Calculated properties

A surface Ti atom (bonded to 5 O, and to Cl of the adsorbate; 0.7 Å below the adsorbate-free surface's top heavy atom; one of 2 alike) beside reacted MoOCl4 (split into Cl3MoO (on O and Ti) and Cl (on Ti)) on clean anatase-TiO2(101) slab (surface concentration Γ = 0.86 nm⁻²) was studied in PBEsol ΔSCF on r2SCAN+rVV10 geometries (remark: its lab check passed, but had no case like this; other products may be lower; less sure for a transition metal in a compound), where its core-level Ti 2p3/2 binding-energy shift (relative to the substrate's own line) equals -0.18 eV. Within r2SCAN ΔSCF on r2SCAN+rVV10 geometries, a surface Ti atom (bonded to 8 Si, and to S of the adsorbate; level with the adsorbate-free surface's top heavy atom) beside intact adsorbed EtSH on clean (001) face of TiSi2 in the C54 structure (surface concentration Γ = 0.64 nm⁻²) (remark: its lab check passed, but had no case like this; the thin slab distorts; the surface is metastable, as it has a lower form) is found to have a core-level Ti 2p3/2 binding-energy shift (relative to the substrate's own line) of 0.51 eV, an initial-state part of the Ti 2p3/2 shift (relative to the substrate's own line) of 0.84 eV and a final-state (screening) part of the Ti 2p3/2 shift (relative to the substrate's own line) of -0.33 eV.